La2RuAlO6 [P4/mmm] | PET-OMat-S (machine-learned potential) | bulk modulus: 186 GPa
O9PbSr3Ti2 [No. 123] | DFT-LDA | ΔHf: -3.1 eV/atom
ordered In0.25Ga0.75As0.75Sb0.25 [No. 38], applied [010]–[100] shear of +1.5% | SevenNet-0 (machine-learned potential) | strain energy Es: 0.285 meV atom⁻¹ | stress in shear: 0.230 GPa
PW [No. 109] | DFT (PBE) | lowest q = 0 optical phonon frequency ν_opt (minus sign if imaginary): 112.8 cm-1
ordered MgSn0.5Si0.5O3 [No. 146] | rigid-ion Morse (force field) | lowest q = 0 optical phonon frequency ν_opt (minus sign if imaginary): 186.0 cm-1
CK [No. 142] | DFT-LDA | Voigt–Reuss–Hill shear modulus: 10.32 GPa | Hill Young's modulus EH: 27.51 GPa | elastic stiffness coefficient c11: 39.54 GPa | elastic stiffness coefficient c12: 21.93 GPa | elastic stiffness coefficient c13: 19.37 GPa
TiVC2 [P4/mmm] | DFT (PBE) | lowest q = 0 optical phonon frequency ν_opt (minus sign if imaginary): 277.8 cm-1
Hg3KO2 [No. 51] | SevenNet-0 (machine-learned potential) (remark: doubtful: it includes the strain energy of another functional's geometry) | ΔHf: -0.2 eV/atom